r²SCAN+rVV10 with HSE06 band edges gives vanadium (V, which isn't a vacancy) on Mg's site in MgZnSe2 (P-4m2) (an ordered alloy, with the pure elements as reservoirs) (remark: not checked against measurements) a formation energy with Fermi level in mid gap of 1.64 eV and a most stable charge with Fermi level in mid gap of 1 e.

r2SCAN gives an added Nb atom in Mo3Si (Pm-3n) (having taken the site of one Mo, which it pushed off) a Bader charge of Nb of 0.85 e, a magnetic moment of Nb of 0 μB, a relaxation volume of 28.0 Å³, a shortest Nb-Mo distance of 2.47 Å and a shortest Nb-Si distance of 2.77 Å.